Within GGA-PBEsol, a sheet of PbCl2 is found to have a mean in-plane Young's modulus of the sheet of 15.74 N/m.

Ti3Cr3Al2C4 [P3m1] (lattice parameters set to Ti3Nb3Al2C4 values) was studied in GGA-PBE, where its density of states within about 0.4 eV of the Fermi level equals 0.606 states/eV per atom, its spin polarisation near the Fermi level equals 35.45 % and its largest spin moment on one atom equals 1.832 μB.

Within PET-MAD-S 1.6 (machine-learned potential), AuCu3Sn4 [Pmma] (ε_biax = +2% in the (001) plane) is found to have a volume of 20.2 Å³/atom.

Nb2CSn MAX phase [P6_3/mmc] was studied in PET-OMat-S (machine-learned potential), where its volume equals 16.1 Å³/atom.